DFT results

When B on C's site next to interstitial H in 4H-SiC (space group P63mc) (4H polytype, charge -1, spin 1/2, on the quasi-cubic site of C, about Cs symmetry, nucleus: C with 4 Si at 1.87 to 1.88 Å, 3.45 Å from the atom with the most spin) is calculated with PBEsol on HSE06 geometries (remark: this charge is never the stable one), the isotropic ¹³C hyperfine coupling a is 43.1 MHz, the axial ¹³C hyperfine coupling b (A∥ = a + 2b) is 1.27 MHz and the net spin on the atom (in its Voronoi cell) is 0.020 electrons.
When the B–vacancy pair (V_C–B_C) in cubic diamond (carbon) (charge -1, spin 1, about C3v symmetry, nucleus: C with 3 C at 1.50 to 1.51 Å, with the most spin, mean of 3 alike) is calculated with DD-PBE0 on HSE06 geometries, the isotropic ¹³C hyperfine coupling a is 126 MHz, the axial ¹³C hyperfine coupling b (A∥ = a + 2b) is 28.4 MHz and the net spin on the atom (in its Voronoi cell) is 0.532 electrons.